Si-Si bond cleavage in SiH(SiH₃)(OH)-SiH₃ (a cluster model of silicon) by F⁻ in aqueous solution (associative attack at 1 molar etchant, with 3 more water molecules included explicitly) was studied in B3LYP-D4/C-PCM (remark: this method missed its lab check; rough, as its top isn't a saddle), where its ΔG at 25 °C from the lower to the upper of the two points defining the ωB97M-V barrier equals 79.6 kJ mol⁻¹.
Within B3LYP-D4/C-PCM, the aqueous cleavage of the Si-O bond of SiF2-O in the ring SiF2O(SiH2O)2 (a cluster model of strained SiO2) by HF2⁻ (3 further explicit waters, etchant at 1 mol/L, associative path) (remark: this method missed its lab check) is found to have a ΔG at 25 °C from the lower to the upper of the two points defining the ωB97M-V barrier of 31.3 kJ mol⁻¹.
the scission by HF(aq) with HCl(aq) of the Si–N bond in the SiF₃-NHSiH₃ cluster model of SiN_x (extra explicit H2O: 3, etchant: 1 mol/L, preassociated, mechanism: associative) was studied in B3LYP-D4/C-PCM (remark: this method missed its lab check; ωB97M-V's Si-N barriers are far below those from measured etch rates), where its ΔG at 25 °C from the lower to the upper of the two points defining the ωB97M-V barrier equals 58.2 kJ mol⁻¹.
Within B3LYP-D4/C-PCM, HF₂⁻-induced splitting of Sn(OH)₃-OSn(OH)₃ (SnO₂ model cluster) at its Sn–O bond under aqueous conditions (no further explicit waters, etchant at 1 mol/L, a path on which the metal first binds the new group) (remark: this method missed its lab check; the metal has fewer neighbors than in many solids, so may react far more easily than its film; the metal may hold too few waters; with so few waters the separated reactants lie too high, so the etchant seems too reactive; ωB97M-V's barriers on metals are below measured ones; forms with a further bridge, which can be much lower, were left out) is found to have a ΔG at 25 °C from the lower to the upper of the two points defining the ωB97M-V barrier of 90.4 kJ mol⁻¹.
hydrolysis of the Si–O bond in the SiO₂ cluster model Si(OH)₃-OSiH₃ by H2O in aqueous solution (1 further explicit water, in pure water, associative path) was studied in B3LYP-D4/C-PCM (remark: this method missed its lab check), where its ΔG at 25 °C from the lower to the upper of the two points defining the ωB97M-V barrier equals 119.6 kJ mol⁻¹.
the aqueous cleavage of the Sn-O bond of Sn(OH)3-OSn(OH)3 (a cluster model of SnO2) by HF (3 further explicit waters, etchant at 1 mol/L, a path on which the metal first binds the new group) was studied in B3LYP-D4/C-PCM (remark: this method missed its lab check; the metal has fewer neighbors than in many solids, so may react far more easily than its film; the metal may hold too few waters; ωB97M-V's barriers on metals are below measured ones; forms with a further bridge, which can be much lower, were left out), where its ΔG at 25 °C from the lower to the upper of the two points defining the ωB97M-V barrier equals 45.6 kJ mol⁻¹.
attack of H₂O₂ on the oxidized tantalum nitride surface model TaO(OH)₂-NHTaO(OH)₂ in water that cleaves Ta–N and leaves O–O intact (1 M etchant, 3 more waters treated explicitly, bond from the metal to the incoming group forms first) was studied in B3LYP-D4/C-PCM (remark: this method missed its lab check; rough, as its top isn't a saddle; the metal has fewer neighbors than in many solids, so may react far more easily than its film; the metal may hold too few waters; ωB97M-V's barriers on metals are below measured ones; forms with a further bridge, which can be much lower, were left out), where its ΔG at 25 °C from the lower to the upper of the two points defining the ωB97M-V barrier equals 23.6 kJ mol⁻¹.
Within B3LYP-D4/C-PCM, the aqueous cleavage of the Si-H bond of SiH(SiH3)2-H (a cluster model of silicon) by HF with HCl (with 3 extra waters treated explicitly, 1 mol L⁻¹ preassembled etchant, direct pathway involving no adduct) (remark: this method missed its lab check) is found to have a ΔG at 25 °C from the lower to the upper of the two points defining the ωB97M-V barrier of 108.9 kJ mol⁻¹.
Si-Si bond cleavage in SiH₂(OH)-SiH(SiH₃)₂ (a cluster model of silicon) by HF in aqueous solution (associative attack at 1 molar etchant, with 3 more water molecules included explicitly) was studied in B3LYP-D4/C-PCM (remark: this method missed its lab check), where its ΔG at 25 °C from the lower to the upper of the two points defining the ωB97M-V barrier equals 87.4 kJ mol⁻¹.
OH⁻-induced splitting of SiH(OH)₂-GeH₃ (SiGe model cluster) at its Si–Ge bond under aqueous conditions (associative attack at 1 molar etchant, with 3 more water molecules included explicitly) was studied in B3LYP-D4/C-PCM (remark: this method missed its lab check; ωB97M-V's barriers for Ge and SiGe are far above those from measured etch rates), where its ΔG at 25 °C from the lower to the upper of the two points defining the ωB97M-V barrier equals 58.4 kJ mol⁻¹.
Within B3LYP-D4/C-PCM, the breaking of the Si-N bond in a cluster model of SiCN, Si(NH₂)₃-NHSi(CH₃)₃, on reaction with H₃PO₄ in the aqueous phase (associative attack at 1 molar etchant, with 3 more water molecules included explicitly) (remark: this method missed its lab check; probably overstates the barrier, as another protonated group would leave first; ωB97M-V's Si-N barriers are far below those from measured etch rates) is found to have a ΔG at 25 °C from the lower to the upper of the two points defining the ωB97M-V barrier of 49.2 kJ mol⁻¹.
the H₃O⁺-assisted cleavage of the Si–N bond of Si(NHSiH₃)(NH₂)₂-NHSiH₃ (a Si3N4 model cluster) by HF in water (extra explicit H2O: 3, etchant: 1 mol/L, preassociated, mechanism: associative) was studied in B3LYP-D4/C-PCM (remark: this method missed its lab check; probably overstates the barrier, as another protonated group would leave first; ωB97M-V's Si-N barriers are far below those from measured etch rates), where its ΔG at 25 °C from the lower to the upper of the two points defining the ωB97M-V barrier equals 62.4 kJ mol⁻¹.
Si-H bond cleavage in SiH(GeH₃)₂-H (SiGe cluster model) by aqueous OH⁻ (associative attack at 1 molar etchant, with 3 more water molecules included explicitly) was studied in B3LYP-D4/C-PCM (remark: this method missed its lab check), where its ΔG at 25 °C from the lower to the upper of the two points defining the ωB97M-V barrier equals 95.6 kJ mol⁻¹.
Within B3LYP-D4/C-PCM, H₃PO₄ attack on cyclic SiF₂O(SiH₂O)₂ (a molecular model of strained SiO₂) in aqueous solution with cleavage of the Si–O bond at SiF₂-O (associative attack at 1 molar etchant, with 3 more water molecules included explicitly) (remark: this method missed its lab check) is found to have a ΔG at 25 °C from the lower to the upper of the two points defining the ωB97M-V barrier of 33.0 kJ mol⁻¹.
the aqueous cleavage of the Si-O bond of SiF-O at a corner of the cage Si4O6, whose other corners bear H (a cluster model of SiO2) by water (neat H₂O, associative path, 3 added explicit H₂O) was studied in B3LYP-D4/C-PCM (remark: this method missed its lab check), where its ΔG at 25 °C from the lower to the upper of the two points defining the ωB97M-V barrier equals 23.5 kJ mol⁻¹.
the splitting of the Ge–H bond in Ge(GeH₃)₂F–H (a cluster mimicking Ge) on reaction with HF under aqueous conditions (associative attack at 1 molar etchant, with 3 more water molecules included explicitly) was studied in B3LYP-D4/C-PCM (remark: this method missed its lab check; ωB97M-V's barriers for Ge and SiGe are far above those from measured etch rates), where its ΔG at 25 °C from the lower to the upper of the two points defining the ωB97M-V barrier equals 122.7 kJ mol⁻¹.
the aqueous cleavage of the Ge-H bond of Ge(GeH3)F2-H (a cluster model of germanium) by HF (3 further explicit waters, etchant at 1 mol/L, associative path) was studied in B3LYP-D4/C-PCM (remark: this method missed its lab check; ωB97M-V's barriers for Ge and SiGe are far above those from measured etch rates), where its ΔG at 25 °C from the lower to the upper of the two points defining the ωB97M-V barrier equals 121.2 kJ mol⁻¹.
Within B3LYP-D4/C-PCM, aqueous Mo–O hydrolysis (cluster: MoO₂(OH)-OMoO₂OH, model for: MoO₃, reagent: H2O, assisting species: NH₃) (hydrolytic pathway, 1 M etchant, 3 added explicit waters) (remark: this method missed its lab check; the metal has fewer neighbors than in many solids, so may react far more easily than its film; the metal may hold too few waters; ωB97M-V's barriers on metals are below measured ones; forms with a further bridge, which can be much lower, were left out) is found to have a ΔG at 25 °C from the lower to the upper of the two points defining the ωB97M-V barrier of 48.7 kJ mol⁻¹.
Within B3LYP-D4/C-PCM, the aqueous cleavage of the Ge-H bond of Ge(GeH3)3-H (a cluster model of germanium) by F⁻ (3 further explicit waters, etchant at 1 mol/L, direct path with no adduct) (remark: this method missed its lab check; ωB97M-V's barriers for Ge and SiGe are far above those from measured etch rates) is found to have a ΔG at 25 °C from the lower to the upper of the two points defining the ωB97M-V barrier of 172.3 kJ mol⁻¹.
the breaking of the Si–H bond in Si(OH)₃-H by aqueous OH⁻ (associative attack at 1 molar etchant, with 3 more water molecules included explicitly) was studied in B3LYP-D4/C-PCM (remark: this method missed its lab check), where its ΔG at 25 °C from the lower to the upper of the two points defining the ωB97M-V barrier equals 75.8 kJ mol⁻¹.
the aqueous cleavage of the Si-N bond of SiF3-N(SiH3)2 (a cluster model of silicon nitride) by NH2OH (by its O) (associative attack at 1 molar etchant, with 3 more water molecules included explicitly) was studied in B3LYP-D4/C-PCM (remark: this method missed its lab check; ωB97M-V's Si-N barriers are far below those from measured etch rates), where its ΔG at 25 °C from the lower to the upper of the two points defining the ωB97M-V barrier equals 52.0 kJ mol⁻¹.
Within B3LYP-D4/C-PCM, Si-N bond breaking by H₃PO₄ (aqueous, SiO_xN_y cluster model Si(NHSiH₃)(OSiH₃)(OH)-NHSiH₃) (associative attack at 1 molar etchant, with 3 more water molecules included explicitly) (remark: this method missed its lab check; ωB97M-V's Si-N barriers are far below those from measured etch rates) is found to have a ΔG at 25 °C from the lower to the upper of the two points defining the ωB97M-V barrier of 44.6 kJ mol⁻¹.
Within B3LYP-D4/C-PCM, NH₃-assisted hydrolysis of the Si–F bond in Si(OSiH₃)₃–F (a cluster model of fluorinated SiO₂) in aqueous solution (associative attack at 1 molar etchant, with 3 more water molecules included explicitly) (remark: this method missed its lab check) is found to have a ΔG at 25 °C from the lower to the upper of the two points defining the ωB97M-V barrier of 54.4 kJ mol⁻¹.
the breaking of the Ta-O bond in a cluster model of Ta₂O₅, TaO(OH)₂-OTaO(OH)₂, on reaction with HCl in the aqueous phase (via initial addition of the incoming ligand to the metal, 1 M etchant as a preformed complex, 3 added explicit waters) was studied in B3LYP-D4/C-PCM (remark: this method missed its lab check; rough, as its top isn't a saddle; the metal has fewer neighbors than in many solids, so may react far more easily than its film; the metal may hold too few waters; ωB97M-V's barriers on metals are below measured ones; forms with a further bridge, which can be much lower, were left out), where its ΔG at 25 °C from the lower to the upper of the two points defining the ωB97M-V barrier equals 39.8 kJ mol⁻¹.